Computed values

Compound, Symmetry, System, Theory, Remark, Result
Ca2Pd, P31m, "Ag substituting for Pd (site 2 of 2), 1 in 9", GGA-PBEsol, -, DOS within ~0.4 eV of E_F 0.501 states/eV per atom
Fe9Y2La, R-3m, -, GGA-PBEsol, -, DOS within ~0.4 eV of E_F 1.079 states/eV per atom; spin polarisation near the Fermi level -19.84 %; maximum local spin moment 2.225 Bohr magnetons
MnTaTe2, -, "neutral antisite Te on the Mn sublattice in a sheet, cell size N_atoms = 32", r²SCAN, -, DOS within ~0.4 eV of E_F 0.492 states/eV per atom; spin polarisation near the Fermi level 3.72 %; total magnetic moment per cell 10.15 Bohr magnetons; maximum local spin moment 2.333 Bohr magnetons
CuIrCa4, C2/c, -, GGA-PBEsol, -, DOS within ~0.4 eV of E_F 0.531 states/eV per atom; Hill shear modulus 14.25 GPa; Hill-averaged Young's modulus 37.49 GPa; ν (Hill average) 0.316; longitudinal wave velocity of the polycrystalline aggregate 3.514 km s⁻¹; aggregate shear-wave velocity V_S 1.823 km s⁻¹
Pt3TaSe8, P-3m1, "P on the Se site (site 2 of 4), substitution level 1/24", r²SCAN, -, DOS within ~0.4 eV of E_F 0.277 states/eV per atom
PtNb2Te6, C2/m, "Zr substituting for Nb, 1 in 10", r²SCAN+rVV10, -, DOS within ~0.4 eV of E_F 0.299 states/eV per atom
Ta2Nb3Ru, Cmmm, -, r²SCAN, -, DOS within ~0.4 eV of E_F 0.735 states/eV per atom
Zn4Mg6Sr, P-6m2, "neutral Zn vacancy defect (8-fold site), cell size N_atoms = 33", N12, -, DOS within ~0.4 eV of E_F 0.409 states/eV per atom
Bi2AuY, P4/mmm, -, HSE, -, DOS within ~0.4 eV of E_F 0.404 states/eV per atom
L10 NiFe, P4/mmm, "Cu substituting for Fe, 1 in 16", r²SCAN, -, DOS within ~0.4 eV of E_F 0.620 states/eV per atom; spin polarisation near the Fermi level -56.31 %; total magnetic moment per cell 53.84 Bohr magnetons; maximum local spin moment 3.032 Bohr magnetons
In5AgLa6, Cmmm, -, r²SCAN, -, DOS within ~0.4 eV of E_F 0.786 states/eV per atom
Pb2FeNbO6, Amm2, "neutral Pb vacancy, 30-atom cell", r²SCAN, not the ground state, DOS within ~0.4 eV of E_F 0.081 states/eV per atom; spin polarisation near the Fermi level 65.47 %; total magnetic moment per cell 13 Bohr magnetons; maximum local spin moment 3.740 Bohr magnetons